Calculated properties

With HSE06, we obtain for the (11-20) face of PtB (platinum monoboride) (#164) (7.7 Å thick layer) a calculated band gap of 0.0 eV.